Simulation summary

| Formula | Case | Functional | Remark | Result |
|---|---|---|---|---|
| free-standing (111) slab of monoclinic (P21/c) Hf$_{0.5}$Zr$_{0.5}$O$_2$ with 5 cation layers | Hf/Zr alternating plane by plane, ε$_{xx}$ = ε$_{yy}$ = +3%, unpassivated | r2SCAN+rVV10 | not checked against measurements; the k-mesh can miss a band edge | ionisation energy (mean of both faces) 7.02 eV; electron affinity (mean of both faces) 2.79 eV; calculated band gap (counting any surface states) 4.23 eV |
| gas-phase reaction Al(CH3CH(CH3)O)(CH3)2 + Si(OOH)(OSiH3)3 → Al(OOSi(OSiH3)3)(CH3CH(CH3)O)(CH3) + CH4 | second reactant: a molecular model of a hydroperoxide; surface modeled: silica | ωB97X-D3(BJ) | - | H-C distance (new bond in the second product) 1.10 Å; H-C Mayer bond order (new bond in the second product) 1.00 |
| bare TiN(100) surface | reaction Ru(dmbd)(CO)3 → Ru(dmbd)(CO)2* + CO* (Ru(dmbd)(CO)3 = tricarbonyl(2,3-dimethylbutadiene)ruthenium) at a full inhibitor layer of 3-hexyne (bound by hexyne → C6H9* + ½ H2; 2.8 per nm²), 1.78 nm² supercell | rev-vdW-DF2//r2SCAN+rVV10 | not checked against measurements; its electronic state is in doubt | reaction energy (from the separated reactants to the adsorbed products) 0.88 eV |
| SiO$_2$ (amorphous, dried, strained and exposed Si, free OH: 1.4/nm²) | P atom (bonded to 3 O and C) of intact adsorbed BuPO3H2, surface coverage 0.69 nm⁻² | HSE06 ΔSCF on r2SCAN+rVV10 geometries | its lab check passed, but had no case like this; one small patch, and a learned potential made the glass; the surface is metastable, as it has a lower form; at best metastable, as a reacted form is lower | core-level P 2p3/2 binding energy (from the vacuum level of the adsorbate-free surface, calibrated to one measured line) 140.75 eV |
| V_O–H complex near the a-HfO$_2$/a-In$_3$GaZn$_2$O$_8$ interface | 0.5 angstroms inside the In$_3$GaZn$_2$O$_8$ (amorphous) from interface 1 | r²SCAN | one site in one model; shallow levels aren't counted; the passivant doesn't stay bonded at the defect | stable charge with the Fermi level at the VBM of amorphous In3GaZn2O8 3 e; stable charge with the Fermi level at the CBM of amorphous In3GaZn2O8 1 e |
| Hf_Nb defect 4.1 Å beneath the Si-terminated (10-12) surface of NbSi$_2$ | - | rev-vdW-DF2 | - | height of Hf above the clean surface's top atoms -4.12 Å; displacement of Hf from the lattice site 0.03 Å; distance from Hf to the nearest Si 2.65 Å; distance from Hf to the nearest Nb 3.19 Å; Bader charge of Hf 1.20 e; largest displacement of a host atom 0.05 Å |
| gaseous MoBr2(CO)2⁻ | doublet, anion of: dibromodicarbonylmolybdenum | ωB97X-D3(BJ) | - | Mo-Br distance (center to ligand) 2.510 Å; Mo-C distance (center to ligand) 1.889 Å; Br-Mo-Br angle 138 degrees; smallest Br-Mo-C angle 106 degrees; largest Br-Mo-C angle 107 degrees; C-Mo-C angle 76 degrees |
| gas-phase dissociative ionization e⁻ + HtBu-amd → (CH3)3CNHC(CH2)NC(CH3)3 + H⁺ + 2 e⁻ | parent molecule: N,N'-di-tert-butylacetamidine | PBE0-D3(BJ)//ωB97X-D3(BJ) | - | thermochemical threshold energy at 0 K 17.57 eV |